crystal  system  method  remark  net Bader charge of the carbon atom in the ground state [e]  Bader charge of C with the core hole (hole charge included) [e]  Bader electron gain ΔN of the adsorbate in response to core ionization (overestimates the transferred charge)
α-cristobalite SiO<sub>2</sub>(101) with 4.9 Q³ silanols/nm²  C atom (in C6H17HfN2O; bonded to 3 H and N; 3.9 Å above the adsorbate-free surface's top heavy atom) of the adsorbed product of the step O-Hf(NEtMe)3* + H2O → O-Hf(NEtMe)2(OH)* + HNEtMe (earlier: Hf(NEtMe)4 binds at O-H and loses NEtMe as HNEtMe), at a coverage of 0.61/nm²  r²SCAN on r²SCAN+rVV10 geometries  the product may have lower forms  0.38  -0.74  0.09